DFT results

Crystal; System; Method; Remark; Fluorine–aluminum bond length [Å]
AlN (0001) face with adsorbed fluorine (F/top-layer Al atomic ratio = 0.75); "surface F atom (bonded to Al; 0.1 Å below the adsorbate-free surface's top heavy atom; one of 4 alike) beside intact adsorbed PH3, surface concentration Γ = 1.00 nm⁻²"; r2SCAN+rVV10; "the slab has an unscreened polarization field; a bond of the surface opens"; 1.66